Computed values

formula	space group	system	functional	remark	result
TiC	Fm-3m	Sn migration by the vacancy mechanism, on C's site, paired with a vacancy of C, rich limits set by the pure elements or spontaneous vacancies, ignoring other compounds	PBEsol on r²SCAN geometries	the same calculation in r2SCAN missed its lab check; diffusion in real samples may be far faster	activation energy of diffusion with equilibrium vacancies, Ti-rich 2.74 eV; activation energy of diffusion with equilibrium vacancies, C-rich 3.41 eV
AlTi2N	P63/mmc, hexagonal	vacancy-assisted Sb migration, substituting for Al, as a complex with a vacant Al site	PBEsol on r²SCAN geometries	the same calculation in r2SCAN missed its lab check; diffusion in real samples may be far faster	equilibrium-vacancy diffusion activation energy with μ_Al set to bulk Al 3.57 eV
NiSi2	Fm-3m, cubic	vacancy-assisted Al migration, Si-substitutional, in a pair with V_Si, rich limits at Δμi = 0 or zero vacancy formation energy, whichever is reached first, without other compounds	RPBE on r²SCAN geometries	the same calculation in r2SCAN missed its lab check; an upper bound; diffusion in real samples may be far faster	activation energy of diffusion with equilibrium vacancies, Ni-rich 1.43 eV; activation energy of diffusion with equilibrium vacancies, Si-rich 1.90 eV
V2AlC	P63/mmc	Ga migration by the vacancy mechanism, on Al's site, paired with a vacancy of Al	optB86b-vdW on r²SCAN geometries	the same calculation in r2SCAN missed its lab check; diffusion in real samples may be far faster	equilibrium-vacancy diffusion activation energy with μ_Al set to bulk Al 3.54 eV
NbSi2	P6222, hexagonal	vacancy-assisted Pd migration, Nb-substitutional, in a pair with V_Nb, rich limits at Δμi = 0 or zero vacancy formation energy, whichever is reached first, without other compounds	PBEsol on r²SCAN geometries	the same calculation in r2SCAN missed its lab check; an upper bound; diffusion in real samples may be far faster	activation energy of diffusion with equilibrium vacancies, Nb-rich 8.44 eV; activation energy of diffusion with equilibrium vacancies, Si-rich 6.47 eV
Nb2N	P-31m, trigonal	vacancy-assisted Ti migration, Nb-substitutional, in a pair with V_Nb, rich limits at Δμi = 0 or zero vacancy formation energy, whichever is reached first, without other compounds	optB86b-vdW on r²SCAN geometries	the same calculation in r2SCAN missed its lab check; diffusion in real samples may be far faster	activation energy of diffusion with equilibrium vacancies, Nb-rich 6.17 eV; activation energy of diffusion with equilibrium vacancies, N-rich 4.59 eV
Ag	Fm-3m, cubic	vacancy-assisted Fe migration, substituting for Ag, as a complex with a vacant Ag site	RPBE on r²SCAN geometries	the same calculation in r2SCAN missed its lab check on differences between solutes	activation energy for diffusion including vacancy formation, thermal equilibrium vacancies 1.29 eV; extrinsic diffusion activation energy (fixed vacancy concentration) 0.66 eV
Al3Ru2	I4/mmm, tetragonal	vacancy-assisted vanadium migration, Ru-substitutional, in a pair with V_Ru, rich limits at Δμi = 0 or zero vacancy formation energy, whichever is reached first, without other compounds	RPBE on r²SCAN geometries	the same calculation in r2SCAN missed its lab check; an upper bound; diffusion in real samples may be far faster	activation energy of diffusion with equilibrium vacancies, Ru-rich 5.15 eV; activation energy of diffusion with equilibrium vacancies, Al-rich 3.47 eV
Al3Ni2	P-3m1, trigonal	vacancy-assisted Ir migration, Al-substitutional, in a pair with V_Al, rich limits at Δμi = 0 or zero vacancy formation energy, whichever is reached first, without other compounds	optB86b-vdW on r²SCAN geometries	the same calculation in r2SCAN missed its lab check; diffusion in real samples may be far faster	activation energy of diffusion with equilibrium vacancies, Ni-rich 2.90 eV; activation energy of diffusion with equilibrium vacancies, Al-rich 3.93 eV
TaN	P-62m, hexagonal	vacancy-assisted Ag migration, Ta-substitutional, in a pair with V_Ta, rich limits at Δμi = 0 or zero vacancy formation energy, whichever is reached first, without other compounds	DFT-r2SCAN	this method missed its lab check; may not be converged with the cell's size; diffusion in real samples may be far faster	activation energy of diffusion with equilibrium vacancies, Ta-rich 6.88 eV; activation energy of diffusion with equilibrium vacancies, N-rich 4.18 eV
TaSi2	P6222, hexagonal	vacancy-assisted vanadium migration, Ta-substitutional, in a pair with V_Ta, rich limits at Δμi = 0 or zero vacancy formation energy, whichever is reached first, without other compounds	PBEsol on r²SCAN geometries	the same calculation in r2SCAN missed its lab check; an upper bound; diffusion in real samples may be far faster	activation energy of diffusion with equilibrium vacancies, Ta-rich 8.80 eV; activation energy of diffusion with equilibrium vacancies, Si-rich 7.06 eV
Ta2C	P-3m1, trigonal	vacancy-assisted Cd migration, Ta-substitutional, in a pair with V_Ta, rich limits at Δμi = 0 or zero vacancy formation energy, whichever is reached first, without other compounds	optB86b-vdW on r²SCAN geometries	the same calculation in r2SCAN missed its lab check; diffusion in real samples may be far faster	activation energy of diffusion with equilibrium vacancies, Ta-rich 8.19 eV; activation energy of diffusion with equilibrium vacancies, C-rich 7.20 eV
RuSi	Pm-3m	Ge migration by the vacancy mechanism, on Si's site, paired with a vacancy of Si, rich limits set by the pure elements or spontaneous vacancies, ignoring other compounds	RPBE on r²SCAN geometries	the same calculation in r2SCAN missed its lab check; diffusion in real samples may be far faster	activation energy of diffusion with equilibrium vacancies, Ru-rich 1.71 eV; activation energy of diffusion with equilibrium vacancies, Si-rich 2.18 eV
CoSi2	Fm-3m, cubic	vacancy-assisted Sc migration, Sc_Co + V_Co start, lowest-energy pair with Sc on the Si site, rich limits from the elemental phases or spontaneous vacancy formation, competing phases ignored	optB86b-vdW on r²SCAN geometries	the same calculation in r2SCAN missed its lab check; diffusion in real samples may be far faster	activation energy of diffusion with equilibrium vacancies, Co-rich 2.84 eV; activation energy of diffusion with equilibrium vacancies, Si-rich 1.49 eV
AlRh	Pm-3m, cubic	vacancy-assisted Ti migration, Rh-substitutional, in a pair with V_Rh, rich limits at Δμi = 0 or zero vacancy formation energy, whichever is reached first, without other compounds	optB86b-vdW on r²SCAN geometries	the same calculation in r2SCAN missed its lab check; an upper bound; diffusion in real samples may be far faster	activation energy of diffusion with equilibrium vacancies, Rh-rich 5.03 eV; activation energy of diffusion with equilibrium vacancies, Al-rich 3.29 eV
MoC	P-6m2	Zn migration by the vacancy mechanism, on Mo's site, paired with a vacancy of Mo, rich limits set by the pure elements or spontaneous vacancies, ignoring other compounds	optB86b-vdW on r²SCAN geometries	the same calculation in r2SCAN missed its lab check; diffusion in real samples may be far faster	activation energy of diffusion with equilibrium vacancies, Mo-rich 8.41 eV; activation energy of diffusion with equilibrium vacancies, C-rich 7.96 eV
TiSi	Pnma, orthorhombic	vacancy-assisted Au migration, substituting for Ti, with an Ti vacancy partner, cell setting b < c < a, rich conditions bounded by the elemental phases or by spontaneous vacancy formation, other compounds neglected	DFT-r2SCAN	this method missed its lab check; diffusion in real samples may be far faster	activation energy of diffusion with equilibrium vacancies, Ti-rich 6.18 eV; activation energy of diffusion with equilibrium vacancies, Si-rich 4.57 eV
Zr	P63/mmc	Cr migration by the vacancy mechanism, on Zr's site, paired with a vacancy of Zr	DFT-r2SCAN	this method missed its lab check on differences between solutes	activation energy for diffusion including vacancy formation, thermal equilibrium vacancies 3.06 eV; extrinsic diffusion activation energy (fixed vacancy concentration) 0.77 eV
ZrB2	P6/mmm	Sn migration by the vacancy mechanism, on Zr's site, paired with a vacancy of Zr, rich limits set by the pure elements or spontaneous vacancies, ignoring other compounds	optB86b-vdW on r²SCAN geometries	the same calculation in r2SCAN missed its lab check; may not be converged with the cell's size; diffusion in real samples may be far faster	activation energy of diffusion with equilibrium vacancies, Zr-rich 9.98 eV; activation energy of diffusion with equilibrium vacancies, B-rich 6.82 eV
VN	P-6m2, hexagonal	vacancy-assisted Mo migration, at a V lattice site with a paired V vacancy, rich limits bounded by the pure elements or by spontaneously forming vacancies, no competing compounds included	optB86b-vdW on r²SCAN geometries	the same calculation in r2SCAN missed its lab check; diffusion in real samples may be far faster	activation energy of diffusion with equilibrium vacancies, V-rich 7.30 eV; activation energy of diffusion with equilibrium vacancies, N-rich 4.56 eV
HfC	Fm-3m, cubic	vacancy-assisted Na migration, Hf-substitutional, in a pair with V_Hf, rich limits at Δμi = 0 or zero vacancy formation energy, whichever is reached first, without other compounds	RPBE on r²SCAN geometries	the same calculation in r2SCAN missed its lab check; a lower path may be missing; diffusion in real samples may be far faster	activation energy of diffusion with equilibrium vacancies, Hf-rich 9.97 eV; activation energy of diffusion with equilibrium vacancies, C-rich 8.85 eV
MoP	P-6m2, hexagonal	vacancy-assisted Na migration, Mo-substitutional, in a pair with V_Mo, rich limits at Δμi = 0 or zero vacancy formation energy, whichever is reached first, without other compounds	DFT-r2SCAN	this method missed its lab check; a structure wasn't relaxed in its final electronic state; diffusion in real samples may be far faster	activation energy of diffusion with equilibrium vacancies, Mo-rich 6.02 eV; activation energy of diffusion with equilibrium vacancies, P-rich 4.61 eV
Ti3SiC2	P63/mmc, hexagonal	vacancy-assisted K migration, substituting for Si, as a complex with a vacant Si site	PBEsol on r²SCAN geometries	the same calculation in r2SCAN missed its lab check; diffusion in real samples may be far faster	equilibrium-vacancy diffusion activation energy with μ_Si set to bulk Si 3.45 eV
WC	P-6m2, hexagonal	vacancy-assisted Sb migration, W-substitutional, in a pair with V_W, rich limits at Δμi = 0 or zero vacancy formation energy, whichever is reached first, without other compounds	DFT-r2SCAN	this method missed its lab check; diffusion in real samples may be far faster	activation energy of diffusion with equilibrium vacancies, W-rich 9.93 eV; activation energy of diffusion with equilibrium vacancies, C-rich 9.47 eV